At the HSE06 level, a neutral Si-site vacancy (V_Si) (4-fold site) in niobium nickel silicide (NbNiSi2) [P4/nmm, tetragonal] (32-atom cell, from the pure elements) (remark: doubtful: it includes the strain energy of another functional's geometry) shows a formation energy of 3.71 eV.
At the PBEsol level, a Ge dopant on a vanadium site (Ge_V) in magnesium copper vanadium oxide (MgCuVO4) [Cmcm, orthorhombic] (1 in 6) shows a lattice constant a of 5.676 Å, a lattice constant b of 8.565 Å, a lattice constant c of 6.290 Å, a mean distance from the doped site to its 4 nearest neighbours of 1.767 Å and a change in volume per atom of 0.297 %.
At the mBEEF level, BeHg3TeS3 [Amm2, orthorhombic] shows a formation energy of -0.31 eV/atom.
According to PBEsol, an Ag dopant on a Mo site (Ag_Mo) in tantalum molybdenum nitride (TaMoN) [P4/nmm, tetragonal] (25% Ag) has a density of states within about 0.4 eV of the Fermi level of 0.424 states/eV per atom.
At the WC level, a vanadium dopant on a Ti site (site 3 of 3) in Ti3SiO8 [Pm, monoclinic] (1 in 6) shows a calculated gap between filled and empty levels of 0.237 eV.
At the revTPSS level, SnGeTe2 [Cmcm] shows a density of states within about 0.4 eV of the Fermi level of 0.262 states/eV per atom.
According to r2SCAN, C substituting for N in Y5N [R-3m] (1 in 4) has a substitution energy of 2.21 eV.
At the LAK level, a neutral Al-on-Ga antisite (Al_Ga) (next to 1 As and 3 P) in Ga3Al5P4As4 [R3m, rhombohedral] (48-atom cell, from the pure elements) (remark: doubtful: it includes the strain energy of another functional's geometry) shows a formation energy of -0.32 eV.
At the PBEsol level, the clinopyroxene CaFeGe2O6 (001) surface (7.8 Å film) shows a surface energy of 0.86 J/m2.
According to HSEsol, a W dopant on a Sc site (W_Sc) in scandium ruthenium gallium germanide (Sc3RuGa3Ge2) [P31m, trigonal] (1 in 9) has a density of states within about 0.4 eV of the Fermi level of 0.203 states/eV per atom.
At the HSE12 level, a (010)-oriented film of Ta3Al intermetallic (about 10 Å thick (on the ordered crystal's own axes)) shows a density of states within about 0.2 eV of the Fermi level of 0.540 states/eV per atom.
At the mBEEF level, a S dopant on an O site (S_O) in rutile-type IrO2 (1 in 16) (remark: doubtful: it includes the strain energy of another functional's geometry) shows a substitution energy of 2.33 eV.
According to r2SCAN, a Pt dopant on an Ir site (Pt_Ir) (next to 10 Ir and 2 Rh) in Ir7Rh intermetallic [Fm-3m, cubic] (1 in 28) has a lattice constant a of 7.683 Å, a mean distance from the doped site to its 12 nearest neighbours of 2.737 Å and a change in volume per atom of 0.223 %.
At the r2SCAN+rVV10 level, a neutral Ge-site vacancy (V_Ge) (site 1 of 2) in HfTiGe2O8 [Cm, monoclinic] (36-atom cell, from the pure elements) shows a formation energy of 11.39 eV.
According to SevenNet-0 (machine-learned potential), ordered Hf0.4Zr0.6C [C2/m, monoclinic] has a volume of 12.9 Å³/atom.
At the optB88-vdW level, zinc cadmium oxide (Zn2CdO3) [Cmc21, orthorhombic] (remark: doubtful: it includes the strain energy of another functional's geometry) shows an energy of mixing from ZnO and CdO in the P63mc structure of -0.799 meV/atom.
At the PBEsol level, the (001) surface of MgPd2 [Pnma] (16.2 Å film) shows a work function of 4.12 eV.
According to HISS, a neutral Cu vacancy (site 1 of 2) in AgCu6In [P-6m2] (24-atom cell) has a density of states within about 0.4 eV of the Fermi level of 0.211 states/eV per atom.
According to MACE-MPA-0 (machine-learned potential), Ba3Lu2O5Te [P4/mmm, tetragonal] has a volume of 20.8 Å³/atom.
At the r2SCAN level, the WSi2C3 (100) surface [I-4m2, tetragonal] (7.8 Å film) shows a surface energy of 1.79 J/m2.
At the SevenNet-0+D3(BJ) (machine-learned potential) level, a Ge dopant on a Sb site (Ge_Sb) in Sr3BSbO3 [P63/mmc, hexagonal] (1 in 6) shows a substitution energy of 1.17 eV.
At the HSE06 level, the (110) surface of SrLa4Se5 [I4/mmm] (12.1 Å film) shows a work function of 2.29 eV.
According to AM05, the (110) surface of CoPt4Ni [P4/mmm] (3.8 Å film) has a work function of 5.35 eV.
At the PBEsol level, the (001) surface of Fe2GeO5 [Cmcm] (9.4 Å film) shows a work function of 5.74 eV.
According to HSE06, a neutral O interstitial (O_i) in calcium rhodium nickel silicide (CaRhNiSi2) [I-4m2, tetragonal] (25-atom cell, from the pure elements) (remark: doubtful: it includes the strain energy of another functional's geometry) has a formation energy of -1.71 eV.
According to HSE12s, the CsO4Br (001) surface [I41/amd, tetragonal] (18.5 Å film) (remark: doubtful: it includes the strain energy of another functional's geometry) has a surface energy of 0.08 J/m2.
At the OFR2 level, a neutral Zr-site vacancy (V_Zr) (next to 3 C and 3 N) in HfZrCN [P3m1, trigonal] (32-atom cell, from the pure elements) (remark: doubtful: it includes the strain energy of another functional's geometry) shows a formation energy of 6.75 eV.
According to AM05, tantalum nitride (Ta2N) [P-31m, trigonal] has a density of states within about 0.4 eV of the Fermi level of 0.381 states/eV per atom.
According to HSE06, an In dopant on a Pd site (In_Pd) in La4PdZn intermetallic [P4/mcc, tetragonal] (1 in 4) has a substitution energy of 1.25 eV.
At the r2SCAN+D3(BJ) level, S substituting for Se (site 3 of 4) in SiSe2 [P21/c] (1 in 32) shows a lattice constant a of 6.306 Å, a lattice constant b of 16.98 Å, a lattice constant c of 6.147 Å, a mean distance from the doped site to its 2 nearest neighbours of 2.147 Å and a change in volume per atom of -0.472 %.
According to PBEsol, the (101) surface of gold silver germanide (Au5Ag4Ge) [P4/mmm, tetragonal] (5.7 Å film) has a calculated band gap of 0.00 eV.
According to TM, the (110) surface of Rh4Pt5Zn [P4/mmm] (3.9 Å film) (remark: doubtful: it includes the strain energy of another functional's geometry) has a surface energy of 2.61 J/m2.